First-principles data

compound & system & method & remark & quadrupole coupling C_Q of ⁷¹Ga [MHz] \\
\hline
amorphous InGaZnO4 with a low mass density of 5.53 g cm⁻³ & Ga atom (bonded to 4 O at 1.79 to 1.86 Å), defect-free, quenched sample 7 & HSE06 on r2SCAN geometries & such values missed their lab check; a learned potential made the glass; the sign means little, as η is near 1 & 19.5 \\